## [Cd(CH$_{2}$N$_{5}$)(OH)(H$_{2}$O)$_{4}$]⁰(aq), distorted octahedral, singlet, ligand bound by 1 ring N; ligand, in any protonation state: 5-aminotetrazolate
ωB97M-V/SMD//B3LYP-D4 with no outer waters results
intrinsic atomic orbital charge on Cd: 1.53 e
intrinsic atomic orbital charge on the 5-aminotetrazolate ligand: -0.80 e
mean intrinsic atomic orbital charge per water ligand: 0.02 e
intrinsic atomic orbital charge on the hydroxide ligand: -0.82 e
intrinsic atomic orbital charge on the most positive H: 0.426 e